amorphous InGaZnO4 of low density (4.75 g/cm³), O atom (neighbours Ga at 1.85 Å (which has 4 O), In at 2.09 Å (4 O), In at 2.39 Å (6 O); 3.19 Å from the defect) at an O vacancy (charge +1; the missing O was bonded to 3 In; nearest metals In at 2.0 Å, In at 2.3 Å, In at 2.4 Å, Ga at 3.3 Å and Ga at 3.7 Å) by HSE06 on r2SCAN geometries (remark: not checked against measurements; a learned potential made the glass; this form is never the stable one in HSE06) => A_iso(¹⁷O) -46.2 MHz, smallest-magnitude principal component of the oxygen-17 hyperfine interaction -29.1 MHz, intermediate-magnitude ¹⁷O A-tensor principal component -29.4 MHz, largest-magnitude principal value of the ¹⁷O hyperfine tensor -80.2 MHz